Computed values

At the r2SCAN+rVV10 level, Pt replacing Pd in Pd2AgZn (Fm-3m, #225) (on 1 of 16 sublattice sites) shows a near-Fermi-level density of states (DOS, window half-width ≈ 0.4 eV) of 0.217 states/eV per atom.

According to vdW-DF-cx, ScZrRuFe (F-43m, #216) (remark: doubtful: it includes the strain energy of another functional's geometry) has a formation energy per atom of -0.4 eV/atom.

At the PET-OMat-S (machine-learned potential) level, MgLi2SiSe4 (I-42m) shows a cell volume per atom of 24 Å^3/atom.

According to r2SCAN+rVV10, a (311)-oriented L12 NbRh3 surface (slab thickness = 7.0 Å) has a near-Fermi-level density of states (DOS, window half-width ≈ 0.2 eV) of 0.973 states/eV per atom.

According to DFT (PBEsol), a (110)-oriented MnCu2Ga surface (Fm-3m, #225) (slab thickness = 4.1 Å) has a net magnetization of 1.1 μ_B/atom.

According to DFT (PBEsol), a neutral In vacancy (next to 4 Sb) in In2Al2AsSb3 (Pm) (32-atom cell) (remark: doubtful) has a total magnetization of the cell of 0.406 Bohr magnetons and a maximum site-projected spin moment of 0.052 Bohr magnetons.

At the HSE06 hybrid DFT level, a (100)-oriented LaZn3Si surface (I4mm, #107) (slab thickness = 4.2 Å) (remark: doubtful: it includes the strain energy of another functional's geometry) shows a specific surface energy of 1.2 J m-2.

At the TASK level, a (11-20)-oriented RaSnF6 surface (R-3, #148) (slab thickness = 11.3 Å) shows a VBM depth below vacuum of 9.7 eV.

According to DFT (PBEsol), Se replacing P in LaFe2PN (Cmcm, #63) (on 1 of 6 sublattice sites) (remark: doubtful) has a unit cell dimension a of 3.747 angstrom, a unit cell dimension b of 10.56 angstrom, a c of 6.751 angstrom, an average nearest-neighbor distance at the 6-coordinate dopant site of 2.435 angstrom and a ΔV_atom/V_atom of 2.148 %.

According to r2SCAN meta-GGA, Co2Ni2PdSi10 (Imm2, #44) has a formation energy per atom of -0.4 eV/atom.

According to MS1, a sheet of Co2NiTe6 (P-31m) (1 layer) has a vacuum work function of 5.1 eV.

At the HSE06 hybrid DFT level, a (110)-oriented YFeF6 surface (Fm-3m, #225) (slab thickness = 8.7 Å) (remark: doubtful: it includes the strain energy of another functional's geometry) shows a specific surface energy of 1.2 J m-2.

At the HSE06 hybrid DFT level, Se substituting for As (next to 3 Al and 1 Ga) in GaAl4PAs4 (Cm) (1 in 20) shows a calculated largest Eg near the Fermi energy of 2.054 eV and a calculated occupied-unoccupied gap of 0.000 eV.

According to r2SCAN meta-GGA, a neutral S vacancy (site 5 of 8) in Hf2ZrNbS8 (Pm) (24-atom cell, from the pure elements) (remark: doubtful: it includes the strain energy of another functional's geometry) has an energy of formation of 3.7 eV.

According to DFT (PBEsol), Fe3O4 (Amm2, #38) (remark: doubtful: it relaxed to a cell whose proportions differ from the given one's by over 8%) has a near-Fermi-level density of states (DOS, window half-width ≈ 0.4 eV) of 0.545 states/eV per atom and a maximum site-projected spin moment of 3.474 Bohr magnetons. In the lab, Fe3O4 (Fd-3m) shows an ordered moment of 4 μB (powder, for Fe, 298 K, A (tetrahedral) site, room temperature uncertain).

According to DD-RSH-CAM, Sc replacing Mg in MgMo3S4 (P-1, #2) (on 1 of 4 sublattice sites) has a calculated largest Eg near the Fermi energy of 1.074 eV, a calculated occupied-unoccupied gap of 0.440 eV, a total magnetization of the cell of 1 Bohr magnetons and a maximum site-projected spin moment of 0.326 Bohr magnetons.

At the DFT (PBEsol) level, the neutral Te vacancy in Cu3SiTe4 (I-42m, #121) (32 atoms per supercell) shows a near-Fermi-level density of states (DOS, window half-width ≈ 0.4 eV) of 0.401 states/eV per atom.

At the DFT (PBEsol) level, neutral H in an interstitial position in Ba8ZnGa2 (P-1, #2) (33-atom cell, μi = μi(pure element)) shows an energy of formation of -0.7 eV.

At the r2SCAN meta-GGA level, the (110) surface of plattnerite (PbO2) (slab thickness = 14.1 Å) shows an average nearest-neighbor distance of 2.140 angstrom, a slab thickness between the outermost nuclei of 13.52 angstrom and a shortest interatomic distance of 2.104 angstrom.

At the r2SCAN+D3(BJ) level, the neutral Ge vacancy (site 2 of 2) in HfTiGe2O8 (P2, #3) (24 atoms per supercell) shows a total magnetization of the cell of 4 Bohr magnetons and a maximum site-projected spin moment of 0.785 Bohr magnetons.

At the r2SCAN meta-GGA level, the neutral I vacancy in a sheet of CdI2 (36 atoms per supercell) shows a vertical distance between the top and bottom atoms of 3.612 angstrom, an avg. 1NN radial relaxation around the defect (+ outward, − inward) of 0.359 angstrom and a maximum host-atom displacement of 0.360 angstrom.

At the PBEsol+DMFT level, NbB (I41/amd, #141) shows a long-time d-shell moment in the paramagnet (maximum over sites) of 0.082 Bohr magnetons, a largest unscreened (instantaneous) d-shell local moment of 1.682 Bohr magnetons and a mass enhancement factor of 1.069.

According to HSE06 hybrid DFT, Br substituting for S (site 1 of 3) in Sr2Hf3S8 (C2/m) (1 in 16) has an energy of substitution of 1.2 eV.

At the HSE06 hybrid DFT level, a (001)-oriented K2CdGeSe4 surface (I-42m, #121) (slab thickness = 10.2 Å) shows a calculated bandgap of 0.6 eV.